First-principles data

Within vdW-DF-cx, tetragonal SRO (I4/mcm) is found to have a calculated E$_g$ of 0.00 eV. Experiment gives SrRuO3 (Pnma) a band gap of 0 eV (a metal, no gap).

Within hybrid DFT (HSE06), Sc2InN3 (Immm) (-3.6% uniaxial strain along [100], other dimensions held) is found to have a calculated E$_g$ of 2.11 eV.

Within HSE06@PBE, tungsten trioxide (Cmcm) (uniaxial strain ∥ [100]: -1%) is found to have a calculated E$_g$ of 3.08 eV. As measured, WO3 (P21/c) has a band gap of 2.7 eV (n-type).

Within HSEsol, vanadium oxytrifluoride (P2$_1$/c) is found to have a calculated E$_g$ of 5.18 eV.

NbV (Cmmm) ((010) in-plane biaxial strain of -2.4%) was studied in DFT (PBE), where its calculated E$_g$ equals 0.00 eV.

RbKHgO$_2$ (I4mm) (uniaxial strain ∥ [001]: -2.4%) was studied in MS2, where its calculated E$_g$ equals 2.50 eV.

GeSiO$_4$ (Pc) (uniaxial strain ∥ [010]: +1.5%) was studied in DFT (PBEsol), where its calculated E$_g$ equals 4.16 eV.

InGaAs$_2$ (P3m1) was studied in BLYP+D3, where its calculated E$_g$ equals 0.00 eV. Measurements on Ga0.5In0.5As (alloy, F-43m) find a band gap of 0.81 eV.

Within BLYP, Pb$_4$C$_3$Ge (Amm2) ((010) in-plane biaxial strain of -1%) is found to have a calculated E$_g$ of 0.00 eV.

Within DFT (PBE), SnSi$_7$C$_8$ (R3m) (uniaxial strain ∥ [11$\bar{2}$0]: +1%) is found to have a calculated E$_g$ of 0.33 eV.

Within vdW-DF2, orthorhombic perovskite sodium antimonate (relaxed from Pnma) is found to have a calculated E$_g$ of 1.45 eV. Measurements on NaSbO3 (ilmenite, R-3) find a band gap of 3.6 eV.

Within DFT (LDA), MgSnO2I2 (Pmm2) (on the lattice of MgGeO2I2) is found to have a calculated E$_g$ of 0.00 eV.

Within DFT (LDA), Mo3WS8 (Imm2) is found to have a calculated E$_g$ of 0.68 eV.

Within DFT (LDA), CrCTe (Pmn2$_1$) ((010) in-plane biaxial strain of +1%) is found to have a calculated E$_g$ of 0.00 eV.

Within DFT (LDA), Cs$_2$MgH$_2$F$_2$ (I4/mmm) (uniaxial [001] strain of +3%, laterally clamped) is found to have a calculated E$_g$ of 3.52 eV.

Within DFT (LDA), CdPTe3 (C2/m) (+3.6% biaxial strain in the (001) plane) (remark: doubtful: the gap is so narrow that the bands may be crossed or inverted) is found to have a calculated E$_g$ of 0.12 eV.